According to MACE-MPA-0+D3(BJ) (machine-learned potential), orthorhombic GaMgO4Sc [Imma] has a formation energy from the elements of -2.91 eV atom⁻¹.
According to r2SCAN, rhombohedral CrFeGe2Ir4 [R-3m] (remark: doubtful: it includes the strain energy of another functional's geometry) has a formation energy from the elements of -0.10 eV atom⁻¹.
According to PW91, cubic Ge3N4 [I-43d] (remark: doubtful: it includes the strain energy of another functional's geometry) has a formation energy from the elements of 0.06 eV atom⁻¹. Measurements on Ge3N4 (phase not stated) find a formation enthalpy of -15.1 kcal/mol, or -0.0935 eV/atom (298 K).
According to r2SCAN, trigonal ordered HfSTe0.5Se0.5 [P3m1] (remark: doubtful: it includes the strain energy of another functional's geometry) has a formation energy from the elements of -1.52 eV atom⁻¹.